Calculated properties

According to LC-ωPBE-D3(BJ)/SMD//B3LYP-D4 with no outer waters and a literature proton hydration energy, the deprotonation of C2H6NO2⁺ to C2H5NO2 and H⁺ in aqueous solution (ligand, in any protonation state: acetohydroxamate) (remark: the same calculation in ωB97M-V/SMD missed its lab check; the method's mean absolute error on like measurements is 3.8 log units) has a pKa (25 °C) of -3.9.

At the ωB97M-V/SMD//B3LYP-D4 with 12 explicit outer waters plus a DLPNO-CCSD(T) correction found without them level, the loss of H⁺ from [Sn(C3H4N2)(H2O)3]²⁺ to form [Sn(C3H4N2)(OH)(H2O)2]⁺ in aqueous solution (ligand, in any protonation state: pyrazole) (remark: the same calculation in ωB97M-V/SMD missed its lab check; the method's mean absolute error on like measurements is 1.9 log units) shows a pKa (25 °C) of 1.3.

According to LC-ωPBE-D3(BJ)/SMD//B3LYP-D4 with no outer waters and a literature proton hydration energy, the ionization equilibrium C2H8O7P2 ⇌ H⁺ + C2H7O7P2⁻ (aqueous) (ligand, in any protonation state: 1-hydroxyethane-1,1-diphosphonate) (remark: the same calculation in ωB97M-V/SMD missed its lab check; the method's mean absolute error on like measurements is 3.8 log units) has a pKa (25 °C) of -1.4.

According to ωB97M-V/SMD//B3LYP-D4 with 12 explicit outer waters, the aqueous equilibrium [Bi(NH3)2(H2O)6]³⁺ ⇌ [Bi(NH3)2(OH)(H2O)3]²⁺ + 2 H2O + H⁺ (remark: this method missed its lab check; the method's mean absolute error on like measurements is 1.6 log units) has a pKa (25 °C) of 3.0 and a standard reaction free energy ΔG° at 25 °C of 16.8 kJ/mol.

According to PBE0-D3(BJ)/SMD//B3LYP-D4 with no outer waters and a literature proton hydration energy, the solution-phase ionization [TeOF5]⁻ + H2O ⇄ [TeOF5(OH)]²⁻ + H⁺ (solvent: water) (remark: the same calculation in ωB97M-V/SMD missed its lab check; the method's mean absolute error on like measurements is 4.1 log units) has a pKa (25 °C) of 18.3.

According to LC-ωPBE-D3(BJ)/SMD//B3LYP-D4 with no outer waters and a literature proton hydration energy, the dissociation of [Ta(O2)(OH)4(H2O)]⁻ into [Ta(O2)(OH)5]²⁻ and H⁺ in water (ligand, in any protonation state: peroxide) (remark: the same calculation in ωB97M-V/SMD missed its lab check; the method's mean absolute error on like measurements is 4.1 log units) has a pKa (25 °C) of 10.5.

According to PBE0-D3(BJ)/SMD//B3LYP-D4 with 12 explicit outer waters, the loss of H⁺ from [Ru(C5H7O2)(H2O)4]²⁺ to form [Ru(C5H7O2)(OH)(H2O)3]⁺ in aqueous solution (ligand, in any protonation state: acetylacetonate) (remark: the same calculation in ωB97M-V/SMD missed its lab check; the method's mean absolute error on like measurements is 2.2 log units) has a pKa (25 °C) of 0.1.

At the ωB97M-V/SMD//B3LYP-D4 with no outer waters and a literature proton hydration energy level, the aqueous equilibrium C6H6O7²⁻ ⇌ C6H5O7³⁻ + H⁺ (ligand, in any protonation state: citrate) (remark: this method missed its lab check; the method's mean absolute error on like measurements is 3.0 log units) shows a pKa (25 °C) of 10.8 and a standard reaction free energy ΔG° at 25 °C of 61.8 kJ/mol.

According to ωB97M-V/SMD//B3LYP-D4 with no outer waters and a literature proton hydration energy, the aqueous equilibrium [Zn(C6H4O2)(H2O)4] ⇌ [Zn(C6H4O2)(OH)(H2O)]⁻ + 2 H2O + H⁺ (ligand, in any protonation state: catecholate) (remark: this method missed its lab check; the method's mean absolute error on like measurements is 4.1 log units) has a pKa (25 °C) of 6.2 and a standard reaction free energy ΔG° at 25 °C of 35.3 kJ/mol.

According to r²SCAN-D4/SMD//B3LYP-D4 with no outer waters and a literature proton hydration energy, the dissociation of [In(C2HO4)(H2O)6]²⁺ into [In(C2O4)(H2O)4]⁺, H⁺ and 2 H2O in water (ligand, in any protonation state: oxalate) (remark: the same calculation in ωB97M-V/SMD missed its lab check; the method's mean absolute error on like measurements is 4.0 log units) has a pKa (25 °C) of -7.5.

At the ωB97M-V/SMD//B3LYP-D4 with 12 explicit outer waters level, the aqueous equilibrium [Ga(NH3)3(H2O)3]³⁺ ⇌ [Ga(NH3)3(OH)(H2O)2]²⁺ + H⁺ (remark: this method missed its lab check; the method's mean absolute error on like measurements is 1.6 log units) shows a pKa (25 °C) of 2.3 and a standard reaction free energy ΔG° at 25 °C of 13.0 kJ/mol.

According to ωB97M-V/SMD//B3LYP-D4 with 12 explicit outer waters, the aqueous equilibrium [NiF3(H2O)3]⁻ ⇌ [NiF3(OH)(H2O)2]²⁻ + H⁺ (remark: this method missed its lab check; the method's mean absolute error on like measurements is 1.6 log units; a species may have a lower form) has a pKa (25 °C) of 12.4 and a standard reaction free energy ΔG° at 25 °C of 71.0 kJ/mol.